gaseous Ta(CH2SiMe3)Cl4 (name: tetrachloro(trimethylsilylmethyl)tantalum) was studied in ωB97M-V//ωB97X-D3(BJ), where its Ta(5d) character of the attached electron's orbital at the anion's equilibrium geometry equals 73 %, its Cl(3p) character of the attached electron's orbital at the anion's equilibrium geometry equals 18 %, its excess-electron orbital weight outside the occupied free-atom shells (relaxed anion) equals 6 % and its rms radius of the added electron's orbital at the anion equilibrium geometry equals 1.7 Å.